DFT results

r2SCAN+rVV10 gives Cs2 I6 K1 Lu1 (Fm-3m) a formation energy of -1.7 eV/atom.
r2SCAN+rVV10 predicts that Cl2 I2 K6 S1 (C2/m) has a formation energy of -1.7 eV/atom.
DFT (r2SCAN) predicts that Ag2CuGeSe4 (I-4) has a formation energy of -0.2 eV/atom.
DFT (r2SCAN) gives Fe8GaGe2 (Immm) a formation energy of 0.0 eV/atom.
DFT (r2SCAN) gives ScHf6Zr (Amm2) a formation energy of 0.0 eV/atom.
DFT (r2SCAN) gives Bi4 Nb5 (I4/m) a formation energy of 0.0 eV/atom.
DFT (r2SCAN) predicts that FePd8Ag2 (C2/m) has a formation energy of -0.1 eV/atom.
DFT (r2SCAN) gives V2Pt9Zn (P4/mmm) a formation energy of -0.5 eV/atom.
DFT (r2SCAN) gives Y3AgCd3Ga2 (P-62m) a formation energy of -0.6 eV/atom.
r2SCAN+rVV10 predicts that Au2 I8 K1 U1 (P-1) has a formation energy of -0.7 eV/atom.
r2SCAN+rVV10 gives Br3 H1 Sn1 (P21/c) a formation energy of -0.6 eV/atom.
DFT (r2SCAN) gives Cs3 H1 O8 S2 (C2/m) a formation energy of -1.9 eV/atom.
DFT (r2SCAN) gives F6 Fr2 Gd1 Rb1 (Fm-3m) a formation energy of -3.5 eV/atom.
DFT (r2SCAN) predicts that Co5 Mn2 V1 (I4/mmm) has a formation energy of -0.1 eV/atom.
r2SCAN+rVV10 predicts that Cs2 S4 V1 Zn1 (Fddd) has a formation energy of -1.3 eV/atom.
r2SCAN+U predicts that Cu2FeTi3(PO4)6 (P1) has a formation energy of -2.5 eV/atom.
r2SCAN+U gives Cu3 Er1 O8 Pb2 Sr2 (P4/mmm) a formation energy of -2.0 eV/atom.
r2SCAN+rVV10 predicts that F6 H3 O1 V1 (P-1) has a formation energy of -2.3 eV/atom.
r2SCAN+rVV10 gives CsGdZnS3 (Cmcm) a formation energy of -1.8 eV/atom.
DFT (r2SCAN) gives Ta2Mo (I4/mmm) a formation energy of -0.2 eV/atom.
DFT (r2SCAN) predicts that Ag2 Ba4 Mg3 (C2/m) has a formation energy of -0.1 eV/atom.
DFT (r2SCAN) predicts that Mn1 Pt1 Zn2 (I4/mmm) has a formation energy of -0.5 eV/atom.
DFT (r2SCAN) gives Y3Ni4Ge4 (Immm) a formation energy of -0.8 eV/atom.
DFT (r2SCAN) gives Al1 F7 Rb3 (P4/mbm) a formation energy of -3.1 eV/atom.